CdZn5O6 (space group Pmm2, #25), Cu at the Zn position (site 1 of 3), 1 out of 10 by DFT-PBE => lattice constant a 3.338 Å, lattice constant b 10.15 Å, lattice constant c 4.611 Å, mean distance from the doped site to its 4 nearest neighbours 2.000 Å, change in volume per atom -0.401 %
LuAlO3 (space group R3c, #161) by DFT-r2SCAN (remark: doubtful) => hole mass (harmonic mean over directions) 0.926 m_e